Computed values

4H-SiC, Mg_Si-V_C pair, 4H polytype, charge +1, spin 1/2, on the hexagonal site of Si and the quasi-cubic site of C, about C1 symmetry, nucleus: Si with 4 C at 1.85 to 1.89 Å, 1.85 Å from the atom with the most spin, mean of 2 alike by r2SCAN on HSE06 geometries (remark: the isotropic part lacks core polarization) -> ²⁹Si isotropic hyperfine coupling constant 24.2 MHz, anisotropic ²⁹Si hyperfine constant b (A∥ = a + 2b) -1.10 MHz
Si, Tc_Si defect, charge +1, spin 1, about Td symmetry, nucleus: Si with 4 Si at 2.35 to 2.37 Å, 3.89 Å from the atom with the most spin, mean of 12 alike by PBEsol on HSE06 geometries (remark: not fully relaxed; another electronic state than HSE06's; not a gapped ground state in this method; the isotropic part lacks core polarization) -> ²⁹Si isotropic hyperfine coupling constant -2.61 MHz, anisotropic ²⁹Si hyperfine constant b (A∥ = a + 2b) -0.34 MHz
zinc-blende SiGe in F-43m, vacancy of Si, an ordered alloy, charge -1, spin 3/2, about Td symmetry, nucleus: Si with 4 Ge at 2.40 to 2.41 Å, 6.17 Å from the atom with the most spin, mean of 12 alike by DD-PBE0 on HSE06 geometries (remark: the isotropic part lacks core polarization) -> ²⁹Si isotropic hyperfine coupling constant -3.49 MHz, anisotropic ²⁹Si hyperfine constant b (A∥ = a + 2b) -0.75 MHz
β-Si3N4 in P63/m, C_i defect, charge +1, spin 1/2, about C1 symmetry, nucleus: Si with 3 N at 1.71 to 1.74 Å and 1 C at 1.82 Å, 1.82 Å from the atom with the most spin by DD-PBE0 on HSE06 geometries (remark: the isotropic part lacks core polarization) -> ²⁹Si isotropic hyperfine coupling constant 42.7 MHz, anisotropic ²⁹Si hyperfine constant b (A∥ = a + 2b) 2.39 MHz